First-principles data

cubic yttrium sesquioxide [Ia-3, No. 206], Hf dopant on an Y site complexed with a Zr dopant on an Y site (Hf_Y–Zr_Y), charge +1, spin 1/2, on the Y site with 6 O at a mean 2.28 Å and the Y site with 6 O at a mean 2.28 Å, about C1 symmetry, nucleus: O with 1 Zr at 2.13 Å and 3 Y at 2.26 to 2.33 Å, 2.13 Å from the atom with the most spin by r²SCAN on HSE06 geometries → quadrupole coupling eQVzz/h of ¹⁷O -1.43 MHz, net spin on the atom (in its Voronoi cell) 0.081 electrons
β-gallium sesquioxide [C2/m, No. 12], Ag dopant on a Ga site (Ag_Ga), charge +1, spin 1/2, on the Ga site with 6 O at a mean 2.00 Å, about C1 symmetry, nucleus: O with 3 Ga at 1.87 to 2.04 Å and 1 Ag at 2.22 Å, 4.36 Å from the atom with the most spin by r²SCAN on HSE06 geometries → quadrupole coupling eQVzz/h of ¹⁷O -1.81 MHz, net spin on the atom (in its Voronoi cell) 0.181 electrons
alpha-Al2O3 [R-3c], N on O's site next to Zr on Al's site, charge +1, spin 1/2, about C1 symmetry, nucleus: O with 3 Al at 1.85 to 2.01 Å and 1 Zr at 1.97 Å, 4.07 Å from the atom with the most spin by r²SCAN on HSE06 geometries → quadrupole coupling eQVzz/h of ¹⁷O 2.29 MHz, net spin on the atom (in its Voronoi cell) 0.020 electrons
monoclinic zirconium(IV) oxide, Ga dopant on a Zr site complexed with a Nb dopant on a Zr site (Ga_Zr–Nb_Zr), charge +1, spin 1/2, about C1 symmetry, nucleus: O with 3 Zr at 2.04 to 2.20 Å, 2.73 Å from the atom with the most spin by DFT-HSE06 (remark: a lower, rearranged state exists; the sign means little, as η is near 1) → quadrupole coupling eQVzz/h of ¹⁷O 1.25 MHz, field-gradient asymmetry η 0.96
hexagonal La2O3 [P-3m1], Ge on La's site next to a vacancy of O, charge 0, spin 1/2, on the O site with 4 La at a mean 2.39 Å, about Cs symmetry, nucleus: O with 1 Ge at 1.91 Å and 3 La at 2.49 to 2.64 Å, 1.91 Å from the atom with the most spin, mean of 2 alike by r²SCAN on HSE06 geometries (remark: this charge is never the stable one) → quadrupole coupling eQVzz/h of ¹⁷O -3.64 MHz, net spin on the atom (in its Voronoi cell) 0.052 electrons
MgO [Fm-3m], N on O's site next to a vacancy of Mg, charge -1, spin 1, about C2v symmetry, nucleus: O with 6 Mg at 2.09 to 2.11 Å, 3.01 Å from the atom with the most spin, mean of 2 alike by PBEsol on HSE06 geometries (remark: the sign means little, as η is near 1) → quadrupole coupling eQVzz/h of ¹⁷O -0.35 MHz
anatase titanium(IV) oxide [I4₁/amd, No. 141], Al dopant on a Ti site complexed with a N dopant on an O site (Al_Ti–N_O), charge +1, spin 1/2, about Cs symmetry, nucleus: O with 1 N at 1.33 Å and 2 Ti at 2.02 to 2.16 Å, 1.33 Å from the atom with the most spin by r²SCAN on HSE06 geometries → quadrupole coupling eQVzz/h of ¹⁷O -9.83 MHz, net spin on the atom (in its Voronoi cell) 0.286 electrons
wurtzite ZnO [P63mc], Na on Zn's site next to a vacancy of O, charge 0, spin 1/2, about Cs symmetry, nucleus: O with 4 Zn at 1.94 to 2.00 Å, 1.94 Å from the atom with the most spin, mean of 2 alike by r²SCAN on HSE06 geometries (remark: this charge is never the stable one) → quadrupole coupling eQVzz/h of ¹⁷O -0.99 MHz, net spin on the atom (in its Voronoi cell) 0.024 electrons
hafnium(IV) oxide [Pca2₁, No. 29], La dopant on a Hf site (La_Hf), charge 0, spin 1/2, about C1 symmetry, nucleus: O with 1 O at 2.08 Å, 2 Hf at 2.09 to 2.10 Å and 1 La at 2.32 Å, with the most spin by r²SCAN on HSE06 geometries (remark: a lower, rearranged state exists; the electron may be partly the host's own) → quadrupole coupling eQVzz/h of ¹⁷O -8.00 MHz, net spin on the atom (in its Voronoi cell) 0.487 electrons
zircon-type ZrSiO₄, P dopant on a Si site complexed with an interstitial H atom (P_Si–Hᵢ), charge -1, spin 1/2, about C1 symmetry, nucleus: O with 1 Si at 1.61 Å and 2 Zr at 2.19 to 2.20 Å, 2.2 Å from the atom with the most spin by PBEsol on HSE06 geometries (remark: this charge is never the stable one; the sign means little, as η is near 1) → quadrupole coupling eQVzz/h of ¹⁷O -2.55 MHz
c-diindium trioxide, Be dopant on an In site (Be_In), charge 0, spin 1/2, on the In site with 6 O at a mean 2.19 Å, about C1 symmetry, nucleus: O with 4 In at 2.16 to 2.28 Å, 2.62 Å from the atom with the most spin by r²SCAN on HSE06 geometries (remark: a lower, rearranged state exists) → quadrupole coupling eQVzz/h of ¹⁷O -1.37 MHz, net spin on the atom (in its Voronoi cell) 0.126 electrons
zircon-type hafnium(IV) silicate, Ge dopant on a Hf site (Ge_Hf), charge +1, spin 1/2, about C1 symmetry, nucleus: O with 1 Si at 1.61 Å and 2 Hf at 2.11 to 2.24 Å, 2.61 Å from the atom with the most spin by r²SCAN on HSE06 geometries → quadrupole coupling eQVzz/h of ¹⁷O -1.90 MHz, net spin on the atom (in its Voronoi cell) 0.058 electrons
antiferrodistortive strontium titanium trioxide, Ir dopant on a Ti site (Ir_Ti), charge 0, spin 1/2, about C1 symmetry, nucleus: O with 1 Ir at 1.95 Å, 1 Ti at 2.00 Å and 3 Sr at 2.65 to 2.77 Å, 1.95 Å from the atom with the most spin by r²SCAN on HSE06 geometries (remark: some of the distortion may be the host's own) → quadrupole coupling eQVzz/h of ¹⁷O -4.96 MHz, net spin on the atom (in its Voronoi cell) 0.102 electrons
HfZrO4 [Pc], Sc on Hf's site next to a vacancy of O, polar orthorhombic phase, Hf and Zr in alternate (001) planes, charge 0, spin 1/2, on the O site with 2 Hf and 1 Zr at a mean 2.11 Å, about C1 symmetry, nucleus: O with 2 Hf at 2.09 to 2.34 Å and 2 Zr at 2.18 to 2.22 Å, 2.22 Å from the atom with the most spin by PBEsol on HSE06 geometries (remark: the sign means little, as η is near 1) → quadrupole coupling eQVzz/h of ¹⁷O -0.97 MHz
low quartz (silicon(IV) oxide), Cd dopant on a Si site (Cd_Si), charge +1, spin 3/2, about C1 symmetry, nucleus: O with 1 Si at 1.67 Å, with the most spin by r²SCAN on HSE06 geometries (remark: a lower, rearranged state exists) → quadrupole coupling eQVzz/h of ¹⁷O -13.2 MHz, net spin on the atom (in its Voronoi cell) 0.941 electrons
sinoite (disilicon dinitride oxide), Co dopant on a Si site (Co_Si), charge 0, spin 5/2, about C1 symmetry, nucleus: O with 1 Si at 1.60 Å and 1 Co at 1.78 Å, 1.78 Å from the atom with the most spin by r²SCAN on HSE06 geometries → quadrupole coupling eQVzz/h of ¹⁷O -3.19 MHz, net spin on the atom (in its Voronoi cell) 0.290 electrons
α-quartz germanium(IV) oxide [P3₁21, No. 152], Hf dopant on a Ge site complexed with a P dopant on a Ge site (Hf_Ge–P_Ge), charge 0, spin 1/2, about C1 symmetry, nucleus: O with 2 Ge at 1.73 to 1.77 Å, 1.77 Å from the atom with the most spin by r²SCAN on HSE06 geometries (remark: this charge is never the stable one) → quadrupole coupling eQVzz/h of ¹⁷O -7.32 MHz, net spin on the atom (in its Voronoi cell) 0.080 electrons
hexagonal boron nitride, O dopant on a N site complexed with a B vacancy (O_N–V_B), at the measured lattice, charge 0, spin 1, about C2v symmetry, nucleus: O with 2 B at 1.38 Å, part of the defect, 2.76 Å from the atom with the most spin by r²SCAN on HSE06 geometries → quadrupole coupling eQVzz/h of ¹⁷O -4.93 MHz, net spin on the atom (in its Voronoi cell) 0.049 electrons